Computed values

Formula & Space group & Case & Method & Remark & Result \\
\hline
noncentrosymmetric orthorhombic Pca2₁ polymorph of Hf0.5Zr0.5O2 & - & biaxially strained (+2%) (101) film, single Hf16Zr16O64 SQS, coherent polarization reversal through the tetragonal structure & HSE06 on r²SCAN+rVV10 geometries & the tetragonal structure is distorted & computed band gap (at the transition state) 5.83 eV \\
gas-phase ligand exchange PtH(CH3)2Cp + AlH3 → PtH2(CH3)Cp + AlH2(CH3) & - & - & ωB97X-D3(BJ) & - & transition-state entropy at 298 K and 1 bar (relative to the separated reactants, singlet path, step 2 of 2) -168.3 J/(mol K); zero-point contribution to the transition-state enthalpy (relative to the separated reactants, singlet path, step 2 of 2) 9.6 kJ/mol \\
reaction SiIOCH(CH3)2* → CH3CH(CH3)O* + SiI* on Si/Ti-terminated C54-TiSi2(131) (axes a < b < c) & - & - & harmonic transition-state theory on rev-vdW-DF2 & this method missed its lab check on barriers & log10 of the forward rate constant in s⁻¹ (200 °C) 8.9; log10 of the forward rate constant in s⁻¹ (300 °C) 9.6; log10 of the forward rate constant in s⁻¹ (400 °C) 10.1; log10 of the backward rate constant in s⁻¹ (300 °C, per site at unit coverages) 6.3 \\
pristine Cu(110) surface & - & reaction N2H4 → NH2* + NH2* (dissociative adsorption), lateral cell area of 1.08 nm² & r²SCAN+rVV10 & - & zero-point correction to the adsorption energy before reaction 0.09 eV; zero-point correction to the reaction energy (from the separated reactants to the product) -0.04 eV \\
CuCl(110) & - & reaction Cu* + en(g) → Cu(en)* (en = ethylenediamine) at a top Cu atom (originally bonded to 3 Cl), A = 1.60 nm² per surface cell & rev-vdW-DF2//r²SCAN+rVV10 & not checked against measurements; the whole slab distorted, so it may not be the real surface & reaction energy of the ligand's uptake -1.67 eV \\
one Cl atom on free-standing graphene with a divacancy whose 4 rim atoms each carry one H & - & where the atom lands & rev-vdW-DF2 on r²SCAN+rVV10 geometries & - & net spin moment 0.98 μB \\
ZB ZnO containing 16.7% sodium and 16.7% gallium (cation basis) & - & zero stress, one Zn32Na8Ga8O48 special quasirandom structure (SQS) & r²SCAN+rVV10 & - & effective coordination number of O 3.6; mean bond length of O 1.954 Å \\
HfSiO4 & I41/amd & B on Si's site next to Si on Hf's site, charge -2, Cs symmetry & DFT-r2SCAN & - & mean distance from B to 2 O neighbours (for the defect's B) 1.457 Å; net spin moment 1 μB \\